According to r2SCAN, TiCu7Al5 in No. 5 has an a-axis length of 9.700 angstrom, a unit cell dimension b of 8.445 angstrom and a lattice parameter c of 4.864 angstrom.
Experiment gives FeSbO4 (rutile, P42/mnm) a density of 6 g/cm³ (powder). According to r2SCAN, FeSbO4 in Cmmm has an a-axis length of 6.472 angstrom, a unit cell dimension b of 6.706 angstrom, a lattice parameter c of 3.077 angstrom, a density ρ of 6.009 g cm⁻³, a nearest-neighbor distance averaged over all atoms of 1.982 angstrom and a Sb–neighbour distance averaged over the 6 closest atoms of 1.992 angstrom.
At the r2SCAN level, TiNb3C2As2 in No. 156 shows an a-axis length of 3.307 angstrom and a lattice parameter c of 11.88 angstrom.
At the r2SCAN level, AuSnSb in No. 198 shows an a-axis length of 6.687 angstrom.
At the HSE06 level, ordered In0.6Al0.4As0.8Sb0.2 in No. 44 shows an a-axis length of 4.252 angstrom, a unit cell dimension b of 4.269 angstrom, a lattice parameter c of 30.12 angstrom, a density ρ of 4.980 g cm⁻³, a nearest-neighbor distance averaged over all atoms of 2.570 angstrom and a shortest interatomic distance of 2.501 angstrom.
According to r2SCAN, NaLuPd6O8 in No. 200 has an a-axis length of 5.742 angstrom.
According to r2SCAN, Hf replacing Ir (Hf_Ir) in A15 Mo3Ir (on 1 of 8 sublattice sites) has an a-axis length of 4.994 angstrom, an average of the 12 shortest interatomic distances from the doping site of 2.828 angstrom and a relative change in volume per atom of 1.226 %.
At the HSE06 level, ordered Sn0.5Ge0.5O2 in No. 109 shows an a-axis length of 6.502 angstrom, a lattice parameter c of 6.052 angstrom, a density ρ of 6.628 g cm⁻³, a nearest-neighbor distance averaged over all atoms of 1.902 angstrom and a shortest interatomic distance of 1.862 angstrom.
At the r2SCAN level, MgCuPI in No. 25 shows an a-axis length of 3.708 angstrom, a unit cell dimension b of 4.304 angstrom and a lattice parameter c of 6.465 angstrom.
According to r2SCAN, Nb3Rh7 in P-1 has an a-axis length of 3.894 angstrom, a unit cell dimension b of 5.491 angstrom and a lattice parameter c of 7.359 angstrom.
At the r2SCAN level, Ag2ZnGeTe4 in I-42m shows an a-axis length of 6.149 angstrom and a lattice parameter c of 12.96 angstrom.
According to r2SCAN, LaRu2In2B in No. 123 has an a-axis length of 4.310 angstrom, a lattice parameter c of 6.060 angstrom, a density ρ of 8.578 g cm⁻³, a nearest-neighbor distance averaged over all atoms of 2.480 angstrom and an In–neighbour distance averaged over the 6 closest atoms of 2.804 angstrom.
According to r2SCAN, O replacing Br (O_Br) in a sheet of scandium bromide (on 1 of 24 sublattice sites) has an a-axis length of 6.676 angstrom, a height difference Δz between the highest and lowest atoms of 3.345 angstrom, an average of the 2 shortest interatomic distances from the doping site of 1.862 angstrom and a per-atom area change ΔA/A_0 of -2.362 %.
At the r2SCAN level, Sr2MnTe2F2 in No. 115 shows an a-axis length of 4.253 angstrom and a lattice parameter c of 9.518 angstrom.
At the r2SCAN level, Ag2ZnSnS2Te2 in No. 42 shows an a-axis length of 8.091 angstrom, a unit cell dimension b of 8.619 angstrom and a lattice parameter c of 12.51 angstrom.
At the HSE06+D3 level, SnHgSe2 in No. 160 shows an a-axis length of 4.197 angstrom, a lattice parameter c of 24.33 angstrom, a density ρ of 6.408 g cm⁻³, a nearest-neighbor distance averaged over all atoms of 2.667 angstrom and a Hg–neighbour distance averaged over the 4 closest atoms of 2.652 angstrom.